DFT results

With r²SCAN+rVV10, we obtain for NaCmCl₄ in P1̄, no. 2 an average volume per atom of 25.3 A^3/atom.
Calculations on Ba₂TiO₆Te in R3, no. 146 with r²SCAN yield a C15 of 11.0 GPa.
With r²SCAN, we obtain for AlZnMg in Pnma, no. 62 a Vzz at the Mg nucleus of 0.12 ×10²¹ V/m², a Mg-site field-gradient asymmetry parameter of 0.70, a magnitude of the Mg quadrupole coupling constant of 0.586 MHz, a highest Mg NQR frequency of 0.163 MHz, a Vzz at the Zn nucleus of 3.24 ×10²¹ V/m² and a Zn-site field-gradient asymmetry parameter of 0.40.
Calculations on SnAg₂ in I4/mmm, no. 139 with r²SCAN yield an Ag 4d orbital occupancy per atom of 9.8, an Ag 4d-band center vs. EF (occupied states) of -5.21 eV, a Sn 5s orbital occupancy per atom of 1.7, a Sn 5s-band center vs. EF (occupied states) of -7.29 eV, a Sn 5p orbital occupancy per atom of 3.0 and a Sn 5p-band center vs. EF (occupied states) of -3.41 eV.